DFT results

vdW-DF2 gives iPrOH adsorbed on bare Ru(0001) (molecular adsorbate, areal density 0.99 nm⁻²) a shortest O_ads–Ru_surf bond distance of 2.37 Å.